r²SCAN gives Zr$_{4}$Ru (I4/m, No. 87) a root-mean-square Fermi speed ⟨v_F²⟩^(1/2) of 3.48 10⁵ m/s, a Drude plasma frequency for E ∥ a of 3.67 eV, a Drude plasma frequency for E ∥ b of 3.67 eV and an ω$_{p}$,c of 5.04 eV.
r²SCAN predicts that Ru$_{3}$Si (P4/mmm, No. 123) has a root-mean-square Fermi speed ⟨v_F²⟩^(1/2) of 5.28 10⁵ m/s, a Drude plasma frequency for E ∥ a of 6.28 eV, a Drude plasma frequency for E ∥ b of 6.28 eV and an ω$_{p}$,c of 4.93 eV.
r²SCAN predicts that Y$_{2}$InSn$_{3}$ (Amm2, No. 38) has a root-mean-square Fermi speed ⟨v_F²⟩^(1/2) of 6.42 10⁵ m/s, a Drude plasma frequency for E ∥ a of 5.37 eV, a Drude plasma frequency for E ∥ b of 4.08 eV and an ω$_{p}$,c of 4.19 eV.
r²SCAN gives TiTaOs2 (Fm-3m) a root-mean-square Fermi speed ⟨v_F²⟩^(1/2) of 4.02 10⁵ m/s, a Drude plasma frequency for E ∥ a of 4.59 eV, a Drude plasma frequency for E ∥ b of 4.59 eV and an ω$_{p}$,c of 4.59 eV.